First-principles data

Task: estimate the HSE06 hybrid DFT result for a 2D sheet of BiSbTe$_{2}$Se.
Answer: calculated min. direct gap 1.308 eV